Computed values

Compound  Space group  System  Theory  Remark  Result
Hg2TeS  P4/mmm  on the lattice of In2TeS  DFT-r2SCAN  doubtful  DOS near E_F (about ±0.2 eV) 0.711 states/eV per atom; average electron speed at the Fermi level 4.770 10⁵ m/s
Co₂NiGe₆  #164  lattice parameters set to Co₂NiSi₆ values  MS2  -  DOS near E_F (about ±0.2 eV) 0.234 states/eV per atom
WNbMo2  P2/m  -  WC  -  DOS near E_F (about ±0.2 eV) 0.460 states/eV per atom; average electron speed at the Fermi level 7.542 10⁵ m/s
Ge₂SbGaTe₅  #156  +1.6% equibiaxial strain in (0001), other strain components zero  DFT-PBEsol  -  DOS near E_F (about ±0.2 eV) 0.278 states/eV per atom